First-principles data

Formula & Space group & System & Method & Remark & Conduction-band effective mass [mₑ] \\
\hline
BaCaAl$_{4}$Se$_{4}$Te$_{4}$ & C222, No. 21 & uniaxially strained by +1.5% along [010], zero transverse strain & DFT-r2SCAN & - & 0.46 \\
InAlN$_{2}$ & P-4m2, No. 115 & under 2 GPa pressure & GLLB-SC & - & 0.20 \\
CsY2TlTe4 & P-6m2 & +2.4% biaxial strain in the (0001) plane, other dimensions held & DFT-PBEsol & - & 0.52 \\
BaRhO$_{6}$Br & P312, No. 149 & - & DFT-PBEsol & doubtful: two programs disagree under PBEsol & 2.47 \\
C$_{10}$H$_{14}$O$_{4}$Pt & P-1, No. 2 & under 1.5 GPa pressure & TASK & - & 2.72 \\
C$_{7}$H$_{5}$As & Pc, No. 7 & - & rVV10 & - & 1.81 \\
C$_{6}$H$_{12}$N$_{3}$OP & R3m, No. 160 & - & DFT-r2SCAN & - & 1.05 \\
BeZn$_{3}$Se$_{4}$ & P-43m, No. 215 & -1.5% strain applied along the [001] axis & GLLB-SC & - & 0.16 \\